* substitutional H on an O site in amorphous indium gallium oxide (In/Ga = 1/1): DD-PBE0 (remark: a learned potential made the glass; not checked against measurements; some of its traps are shallow in r2SCAN, and may ionise in a larger cell) standard deviation over sites of the transition level (+1/-1) 0.34 eV, standard deviation over sites of the transition level (+1/-1, after any downhill hop at each charge) 0.30 eV